A C atom (bonded to H, 2 C and Ru; one of 9 alike) of intact adsorbed RuCp2 on hydroxylated monoclinic HfO2(-111) surface (2.3 terminal OH/nm², 2.3 bridging OH/nm²) (coverage 0.76 per nm²) was studied in r2SCAN ΔSCF on r2SCAN+rVV10 geometries (remark: not checked against measurements), where its core-level C 1s binding-energy shift (relative to C bonded to H, 2 C and Ru in gaseous RuCp2) equals -0.47 eV, its initial-state part of the C 1s shift (relative to C bonded to H, 2 C and Ru in gaseous RuCp2) equals 0.60 eV and its final-state (screening) part of the C 1s shift (relative to C bonded to H, 2 C and Ru in gaseous RuCp2) equals -1.07 eV.
Ir(CH2CHCH2)2 on CH3C/Ir(111) at a precoverage of 3.7 CH3C/nm² (1.61 nm² cell) was studied in optB88-vdW//rev-vdW-DF2 (remark: the same calculation in rev-vdW-DF2 missed its lab check on clean surfaces), where its E_form (ref. Ir(s), CH4(g), H2(g)) equals 5.25 eV.
the aqueous cleavage of the Si-N bond of Si(CH3)3-NHSiH3 (a cluster model of SiCN) by acid hydrolysis with H3O⁺ (3 further explicit waters, etchant at 1 mol/L, associative path) was studied in r2SCAN-D4/SMD//B3LYP-D4 (remark: this method missed its lab check; ωB97M-V's Si-N barriers are far below those from measured etch rates), where its Gibbs free energy barrier at 25 °C (largest rise from the reactants or any preceding minimum) equals 40.4 kJ mol⁻¹ and its per-bond log10 TST rate (rate in s⁻¹) for 1 M etchant at T = 25 °C equals 5.7.
Within a collision-limit estimate on ωB97M-V//PBE0-D3(BJ), the gas-phase reaction WBr6 → WBr5 + Br (remark: not checked against measurements; unsure, as CCSD(T) disagrees; spin-orbit coupling is treated only roughly) is found to have a log10 k∞ (s⁻¹), upper bound, 200 °C of 7.9, a log10 k∞ (s⁻¹), upper bound, 300 °C of 9.6 and a log10 k∞ (s⁻¹), upper bound, 400 °C of 10.8.